DFT results

Calculations on asymmetric Σ3 (22-1)/(001) tilt boundary about [1-10] in face-centred cubic gold with DFT (r2SCAN) (remark: not checked against measurements) yield an ideal fracture energy referenced to plain, relaxed crystal surfaces of 1.76 J/m2 and a bulk W_sep on the GB planes of 2.03 J/m2. Calculations on acetone adsorbed on Si(100)-(2×1), with one Cl on each dimer atom (coverage 0.85 per nm², intact) with r2SCAN+rVV10 (remark: at best metastable, as a reacted form is lower in r2SCAN+rVV10) yield a net Bader charge of the adsorbate of 0.00 e and a vacuum energy level shift on adsorption of -0.28 eV.